Calculated properties

the aqueous cleavage of the Si-Si bond of SiH(SiH3)F-SiH3 (a cluster model of silicon) by NH2O⁻, 3 further explicit waters, etchant at 1 mol/L, associative path
functional: ωB97M-V/SMD//B3LYP-D4
remark: this method missed its lab check
relative electronic energy of the pre-reactive complex (separated reactants set to zero): -37.4 kJ/mol
electronic energy of the first intermediate (adduct) relative to the separated reactants: -105.8 kJ/mol
electronic energy of the second intermediate (bond cleaved, new group on the central atom) relative to the separated reactants: -52.7 kJ/mol
Eel(TS3, Si–O forming) − Eel(separated reactants): -39.9 kJ/mol
ΔE_elec of I3 relative to the reactant asymptote, bond broken and new group on the central atom: -49.5 kJ/mol
electronic energy of the fourth transition state (hydrogen transfer) relative to the isolated reactants: -44.4 kJ/mol

the aqueous cleavage of the Si-N bond of Si(NH2)2(OH)-NHSiH3 (a cluster model of silicon nitride) by F⁻, 2 further explicit waters, etchant at 1 mol/L, associative path
functional: ωB97M-V/SMD//B3LYP-D4
remark: this method missed its lab check
relative electronic energy of the pre-reactive complex (separated reactants set to zero): -54.5 kJ/mol
electronic energy of the first saddle point (Si–F bond formation) measured from the separated reactants: -22.8 kJ/mol
electronic energy of the first intermediate (adduct) relative to the separated reactants: -50.4 kJ/mol
Eel(TS2, H transfer) − Eel(separated reactants): -3.1 kJ/mol
electronic energy ΔE of intermediate 2 (adduct) referenced to the free reactants: -12.1 kJ/mol
E_elec of the Si–N cleavage/H-transfer transition state TS3 relative to the sum of the isolated reactant energies: -5.5 kJ/mol

Ga-N bond breaking by acid hydrolysis (H3O⁺, aqueous) in the Ga(OH)F(H2O)-NHGa(OH)2(H2O) cluster model of GaN, 1 M etchant, +3 explicit H2O, hydrolytic cleavage
functional: ωB97M-V/SMD//B3LYP-D4
remark: this method missed its lab check; includes the metal's uptake of water; the metal may hold too few waters; forms with a further bridge, which can be much lower, were left out
relative electronic energy of the pre-reactive complex (separated reactants set to zero): -117.3 kJ/mol
electronic energy of the transition state relative to the separated reactants (Ga-N breaks and H transfer): -26.3 kJ/mol
electronic energy of the exit-channel complex relative to the separated-reactant asymptote: -126.2 kJ/mol

the aqueous cleavage of the Ga-O bond of Ga(OH)2(H2O)-OSn(OH)3 (a cluster model of an oxide of In, Ga, Zn or Sn, such as IGZO or ITO) by acid hydrolysis with H3O⁺, 3 further explicit waters, etchant at 1 mol/L, hydrolysis
functional: ωB97M-V/SMD//B3LYP-D4
remark: this method missed its lab check; a structure keeps a stray imaginary mode; includes the metal's uptake of water; the metal may hold too few waters; forms with a further bridge, which can be much lower, were left out
relative electronic energy of the pre-reactive complex (separated reactants set to zero): -164.4 kJ/mol

oxidation of the Si-Si bond of SiF-Si by ClO⁻ in water, at a corner of a ten-atom silicon cage capped with H as on a (111) face (cluster model), extra explicit H2O: 3, etchant: 1 mol/L, reaction type: multistep oxidation
functional: ωB97M-V/SMD//B3LYP-D4
remark: this method missed its lab check
relative electronic energy of the pre-reactive complex (separated reactants set to zero): -40.3 kJ/mol
ΔEel(separated reactants → intermediate adduct): -48.9 kJ/mol
electronic energy of the second transition state relative to the separated reactants (Si-O forms, Si-Si breaks and O-Cl breaks): -40.4 kJ/mol
electronic energy of the exit-channel complex relative to the separated-reactant asymptote: -521.0 kJ/mol

the aqueous cleavage of the Si-H bond of SiH2(SiH3)-H (a cluster model of silicon) by HF with H3O⁺, 3 further explicit waters, etchant at 1 mol/L, its parts already together, direct path with no adduct
functional: ωB97M-V/SMD//B3LYP-D4
remark: this method missed its lab check
relative electronic energy of the pre-reactive complex (separated reactants set to zero): -15.5 kJ/mol
apparent electronic barrier ΔE‡ from the separated reactants, Si-F forms, Si-H breaks and 3 H transfers: 45.8 kJ/mol
electronic energy of the exit-channel complex relative to the separated-reactant asymptote: -77.6 kJ/mol

the aqueous cleavage of the Ge-Ge bond of GeH2(GeH3)-GeH3 (a cluster model of germanium) by HF2⁻, no further explicit waters, etchant at 1 mol/L, direct path with no adduct
functional: ωB97M-V/SMD//B3LYP-D4
remark: this method missed its lab check; with so few waters the separated reactants lie too high, so the etchant seems too reactive
relative electronic energy of the pre-reactive complex (separated reactants set to zero): -6.0 kJ/mol
electronic energy of the first transition state relative to the separated reactants (Ge-F forms and Ge-Ge breaks): 94.9 kJ/mol
electronic energy of the post-cleavage intermediate (new group on the central atom) minus the sum of the electronic energies of the isolated reactants: 91.9 kJ/mol
Eel(TS2, H transfer) − Eel(separated reactants): 103.5 kJ/mol
electronic energy of the exit-channel complex relative to the separated-reactant asymptote: -5.0 kJ/mol

aqueous cleavage of the Si-H bond of Si-H at a corner of a ten-atom cage cut from silicon and capped with H, as on a (111) face (a cluster model of silicon) by NH2O⁻, 1 M etchant, 3 more waters treated explicitly, associative channel
functional: ωB97M-V/SMD//B3LYP-D4
remark: this method missed its lab check
relative electronic energy of the pre-reactive complex (separated reactants set to zero): -31.2 kJ/mol
electronic energy of the first saddle point (Si–O bond formation) measured from the separated reactants: -29.5 kJ/mol
electronic energy of the first intermediate (adduct) relative to the separated reactants: -57.5 kJ/mol
electronic energy of the second saddle point (Si-H breaking) relative to the separated-reactant asymptote: 50.3 kJ/mol
electronic energy of the second intermediate (bond cleaved, new group on the central atom) relative to the separated reactants: 22.1 kJ/mol
electronic energy ΔE of the third TS (transfer of H) measured from the isolated reactants: 40.8 kJ/mol

Ge-Se bond oxidation in an aqueous medium with H2O2 as the oxidizing agent (GeSe represented by a GeH2(OH)-SeGeH3 cluster), extra explicit H2O: 3, etchant: 1 mol/L, reaction type: multistep oxidation
functional: ωB97M-V/SMD//B3LYP-D4
remark: this method missed its lab check
relative electronic energy of the pre-reactive complex (separated reactants set to zero): -36.1 kJ/mol
electronic energy of the first intermediate relative to the separated reactants (with the bond whole after the oxidant has split): -127.4 kJ/mol
electronic energy of the transition state involving 2 hydrogen transfers (TS2) referenced to the infinitely separated reactants: -109.6 kJ/mol
electronic energy of the second intermediate relative to the separated reactants (with the bond whole after the oxidant has split): -154.6 kJ/mol
electronic energy of the third transition state relative to the separated reactants (Ge-O forms, Ge-Se breaks and H transfer): -125.1 kJ/mol
electronic energy of the exit-channel complex relative to the separated-reactant asymptote: -229.7 kJ/mol

GeH(OH)2-GeH3 as a germanium cluster model, Ge-Ge bond oxidized by H2O2(aq) with HCl(aq), microsolvated by 3 additional waters, 1 M etchant with its components preassociated, oxidation via a stepwise route
functional: ωB97M-V/SMD//B3LYP-D4
remark: this method missed its lab check
relative electronic energy of the pre-reactive complex (separated reactants set to zero): -56.7 kJ/mol
ΔE_elec of TS1 (Ge–O formation, 2 H transfers) vs. separated reactants: 7.0 kJ/mol
ΔEel(separated reactants → intermediate adduct): -29.8 kJ/mol
electronic energy of the exit-channel complex relative to the separated-reactant asymptote: -438.9 kJ/mol

aqueous cleavage of the Si-O bond of Si(OSiH3)2(O⁻)-OSiH3 (a cluster model of SiO2 in an alkali) by acid hydrolysis with H3O⁺, 1 M etchant, 3 more waters treated explicitly, associative channel
functional: ωB97M-V/SMD//B3LYP-D4
remark: this method missed its lab check
relative electronic energy of the pre-reactive complex (separated reactants set to zero): -118.7 kJ/mol
electronic energy of the first saddle point (Si–O bond formation) measured from the separated reactants: -90.4 kJ/mol
electronic energy of the first intermediate (adduct) relative to the separated reactants: -94.1 kJ/mol
Eel(TS2, H transfer) − Eel(separated reactants): -64.0 kJ/mol
electronic energy ΔE of intermediate 2 (adduct) referenced to the free reactants: -72.8 kJ/mol
electronic energy ΔE of the third TS (transfer of H) measured from the isolated reactants: -67.4 kJ/mol

oxidation of GeH3-H at the Ge-H bond by aqueous H2O2 in the presence of HCl, 3 more explicit waters, c(etchant) = 1 mol/L, etchant preassembled, oxidation in one step
functional: ωB97M-V/SMD//B3LYP-D4
remark: this method missed its lab check
relative electronic energy of the pre-reactive complex (separated reactants set to zero): -13.3 kJ/mol
electronic energy of the exit-channel complex relative to the separated-reactant asymptote: -405.0 kJ/mol

cleavage of the Si–Si bond in the Si cluster model SiH2(SiH3)-SiH3 by aqueous HF2⁻, 1 M etchant, 4 more waters treated explicitly, associative channel
functional: ωB97M-V/SMD//B3LYP-D4
remark: this method missed its lab check
relative electronic energy of the pre-reactive complex (separated reactants set to zero): -16.3 kJ/mol
ΔE_elec of TS1 (Si–F formation, 2 H transfers) vs. separated reactants: 16.1 kJ/mol
ΔEel(separated reactants → intermediate adduct): 8.2 kJ/mol
electronic energy of the second transition state relative to the separated reactants, Si-Si breaks and 2 H transfers: 60.9 kJ/mol
electronic energy of the exit-channel complex relative to the separated-reactant asymptote: -111.6 kJ/mol

HF-induced splitting of Zn(OH)(H2O)2-SeH (ZnSe model cluster) at its Zn–Se bond under aqueous conditions, 3 extra explicit H2O, [etchant] = 1 M, incoming ligand coordinates to the metal first
functional: ωB97M-V/SMD//B3LYP-D4
remark: this method missed its lab check; includes the metal's uptake of water; the metal may hold too few waters
relative electronic energy of the pre-reactive complex (separated reactants set to zero): -109.1 kJ/mol
electronic energy of the first saddle point (Zn–F bond formation) measured from the separated reactants: -84.3 kJ/mol
Eel(intermediate) − Eel(separated reactants) with the bond intact and a new non-H2O ligand on the metal: -110.2 kJ/mol
electronic energy of the second saddle point (Zn-Se breaking) relative to the separated-reactant asymptote: -54.8 kJ/mol
electronic energy of the exit-channel complex relative to the separated-reactant asymptote: -70.0 kJ/mol

hydrolytic cleavage of the silicon–germanium bond of the SiGe model compound Si(OH)3-Ge(SiH3)3 by H2O in an aqueous medium, associative route in pure H₂O, 3 explicit waters in addition to the reactants
functional: ωB97M-V/SMD//B3LYP-D4
remark: this method missed its lab check
relative electronic energy of the pre-reactive complex (separated reactants set to zero): -52.5 kJ/mol
electronic energy of the first saddle point (Si–O bond formation) measured from the separated reactants: -5.2 kJ/mol
electronic energy of the first intermediate (adduct) relative to the separated reactants: -8.2 kJ/mol
ΔE(TS2, Si–Ge cleavage + H transfer) vs. separated reactants: 7.0 kJ/mol
electronic energy of the second intermediate (bond cleaved, new group on the central atom) relative to the separated reactants: -29.2 kJ/mol
electronic energy ΔE of the third TS (transfer of H) measured from the isolated reactants: -12.7 kJ/mol

Mo-O bond breaking by acid hydrolysis (H3O⁺, aqueous) in the MoO2(OH)-OMoO2OH cluster model of MoO3, 1 M etchant, +2 explicit H2O, hydrolytic cleavage
functional: ωB97M-V/SMD//B3LYP-D4
remark: this method missed its lab check; includes the metal's uptake of water; the metal may hold too few waters; forms with a further bridge, which can be much lower, were left out
relative electronic energy of the pre-reactive complex (separated reactants set to zero): -63.3 kJ/mol
electronic energy of the transition state relative to the separated reactants (Mo-O breaks and H transfer): -14.1 kJ/mol
electronic energy of the exit-channel complex relative to the separated-reactant asymptote: -32.4 kJ/mol

wet-etch reaction in which aqueous HF2⁻ breaks the Ge-Ge bond of germanium modeled as a Ge(GeH3)(OH)2-GeH3 cluster, without additional explicit water molecules, etchant 1 mol L⁻¹, associative route
functional: ωB97M-V/SMD//B3LYP-D4
remark: this method missed its lab check; with so few waters the separated reactants lie too high, so the etchant seems too reactive
relative electronic energy of the pre-reactive complex (separated reactants set to zero): -39.9 kJ/mol
electronic energy of the first saddle point (Ge–F bond formation) measured from the separated reactants: 7.7 kJ/mol
electronic energy of the first intermediate (adduct) relative to the separated reactants: -16.6 kJ/mol
electronic energy of the second intermediate (bond cleaved, new group on the central atom) relative to the separated reactants: 55.2 kJ/mol
electronic energy of TS3 (2 H transfers) relative to the separated reactants: 78.4 kJ/mol
electronic energy of the exit-channel complex relative to the separated-reactant asymptote: -65.0 kJ/mol

reaction SiH(SiH3)2-SiH3 + H2O (Si-Si cleavage, aqueous, Si cluster model), no added explicit water, 1 mol L⁻¹ etchant, direct reaction path bypassing any adduct
functional: ωB97M-V/SMD//B3LYP-D4
remark: this method missed its lab check
relative electronic energy of the pre-reactive complex (separated reactants set to zero): -9.4 kJ/mol
electronic energy of the transition state relative to the separated reactants (Si-O forms, Si-Si breaks and H transfer): 150.6 kJ/mol
electronic energy of the exit-channel complex relative to the separated-reactant asymptote: -56.4 kJ/mol

the aqueous cleavage of the Hf-N bond of Hf(OH)3-NH2 (a cluster model of the oxidised surface of a nitride of Hf) by HF2⁻, 3 further explicit waters, etchant at 1 mol/L, a path on which the metal first binds the new group
functional: ωB97M-V/SMD//B3LYP-D4
remark: this method missed its lab check; includes the metal's uptake of water; the metal may hold too few waters
relative electronic energy of the pre-reactive complex (separated reactants set to zero): -196.3 kJ/mol
electronic energy of the first saddle point (Hf–F bond formation) measured from the separated reactants: -174.2 kJ/mol
ΔE_elec of Int1 (incoming non-aqua ligand coordinated to the metal, bond not yet cleaved) relative to infinitely separated reactants: -233.0 kJ/mol
electronic energy of transition state 2, where the hafnium–fluorine bond forms, relative to infinitely separated reactants: -213.3 kJ/mol
electronic energy of the second reaction intermediate referenced to the free reactants (before bond cleavage, metal bearing a new non-water ligand): -265.0 kJ/mol
E_elec(TS3, Hf–N cleavage) − ΣE_elec(isolated reactants): -215.0 kJ/mol

wet-chemical oxidation of the Si-Si bond in the SiGe model cluster Si(OH)3-Si(SiH3)2GeH3 by aqueous peracetic acid, extra explicit H2O: 3, etchant: 1 mol/L, reaction type: multistep oxidation
functional: ωB97M-V/SMD//B3LYP-D4
remark: this method missed its lab check
relative electronic energy of the pre-reactive complex (separated reactants set to zero): -54.5 kJ/mol
relative electronic energy of TS1 (Si–O formation and H transfer, separated reactants set to zero): 4.7 kJ/mol
electronic energy of the first intermediate (adduct) relative to the separated reactants: -12.7 kJ/mol
Eel(TS2, H transfer) − Eel(separated reactants): -12.0 kJ/mol
electronic energy ΔE of intermediate 2 (adduct) referenced to the free reactants: -29.1 kJ/mol
electronic energy of the third transition state relative to the separated reactants (Si-O forms, Si-Si breaks, O-O breaks and H transfer): -1.9 kJ/mol

the aqueous cleavage of the Si-Si bond of SiHF-Si on an edge of a ten-atom cage cut from silicon and capped with H, as on a (100) face (a cluster model of silicon) by water (helped by H3PO4), 3 further explicit waters, etchant at 1 mol/L, associative path
functional: ωB97M-V/SMD//B3LYP-D4
remark: this method missed its lab check
relative electronic energy of the pre-reactive complex (separated reactants set to zero): -42.0 kJ/mol
relative electronic energy of TS1 (Si–O formation and H transfer, separated reactants set to zero): 20.5 kJ/mol
electronic energy of the first intermediate (adduct) relative to the separated reactants: 4.6 kJ/mol
electronic energy at the second saddle point (breaking Si···Si bond) with the separated reactants taken as zero: 25.0 kJ/mol
electronic energy of the second intermediate (bond cleaved, new group on the central atom) relative to the separated reactants: 27.6 kJ/mol
electronic energy of TS3 (3 H transfers) relative to the separated reactants: 41.5 kJ/mol

the aqueous oxidation of the Si-Si bond of SiH(OSiH3)(SiH3)-SiH3 (a cluster model of silicon's native oxide) by peracetic acid with HF, 3 further explicit waters, etchant at 1 mol/L, its parts already together, multistep oxidation
functional: ωB97M-V/SMD//B3LYP-D4
remark: this method missed its lab check
relative electronic energy of the pre-reactive complex (separated reactants set to zero): -24.7 kJ/mol
ΔE_elec of TS1 (Si–O formation, 3 H transfers) vs. separated reactants: 25.6 kJ/mol
ΔEel(separated reactants → intermediate adduct): 12.5 kJ/mol
electronic energy of the second transition state relative to the separated reactants, Si-O forms, Si-Si breaks, O-O breaks and H transfer: 31.2 kJ/mol
electronic energy of the exit-channel complex relative to the separated-reactant asymptote: -573.9 kJ/mol

aqueous cleavage of the Si-Ge bond of SiH2-Ge on an edge of a ten-atom cage cut from silicon and capped with H, as on a (100) face, with Si elsewhere (a cluster model of SiGe) by HF, 1 M etchant, 3 more waters treated explicitly, associative channel
functional: ωB97M-V/SMD//B3LYP-D4
remark: this method missed its lab check
relative electronic energy of the pre-reactive complex (separated reactants set to zero): -23.0 kJ/mol
relative electronic energy of TS1 (Si–F formation and H transfer, separated reactants set to zero): 29.6 kJ/mol
electronic energy of the first intermediate (adduct) relative to the separated reactants: 14.7 kJ/mol
electronic energy of the second intermediate (bond cleaved, new group on the central atom) relative to the separated reactants: 26.7 kJ/mol
electronic energy of TS3 (2 H transfers) relative to the separated reactants: 38.7 kJ/mol
electronic energy of the exit-channel complex relative to the separated-reactant asymptote: -68.8 kJ/mol

aqueous Si-Br scission on post-halogen-etch Si (Si(SiH3)3-Br cluster) with F⁻ as the attacking species, no added explicit water, 1 mol L⁻¹ etchant, direct reaction path bypassing any adduct
functional: ωB97M-V/SMD//B3LYP-D4
remark: this method missed its lab check; with so few waters the separated reactants lie too high, so the etchant seems too reactive
relative electronic energy of the pre-reactive complex (separated reactants set to zero): -3.1 kJ/mol
electronic energy of the exit-channel complex relative to the separated-reactant asymptote: -154.8 kJ/mol